Computed values

SevenNet-l3i5 (machine-learned potential) run on Mg2SnGeSe6 (space group R3) finished: volume = 24 Å³ per atom
PBEsol run on CsRb2SbF6 (space group R3) (remark: doubtful) finished: hole mass (harmonic mean over directions) = 4.183 m_e
r²SCAN+D3(BJ)-ATM run on KZrSbO5 (space group C2/c) (remark: doubtful: it includes the strain energy of another functional's geometry) finished: energy of formation = -2.4 eV per atom
AM05+U run on TiPd2O6 (space group P-31m), on the lattice of ZrPd2O6 (remark: doubtful) finished: mean electronic relative permittivity = 15.61, long-wavelength refractive index (mean over directions) = 3.951
PBEsol run on InGaAl3P5 (space group R3m) (remark: doubtful) finished: mean electronic relative permittivity = 9.236, long-wavelength refractive index (mean over directions) = 3.039
rVV10 run on MgIn2Cl4 (space group C2/m) (remark: without LO-TO splitting) finished: top optical phonon = 281 cm⁻¹
SCAN+rVV10 run on AlPbP (space group R3m) finished: volume = 25 Å³ per atom
HSE06 run on chalcopyrite CdSnP2 (space group I-42d) finished: calculated smallest direct gap = 1.176 eV [experiment: band gap 1.17 eV (chalcopyrite, 298 K, direct)]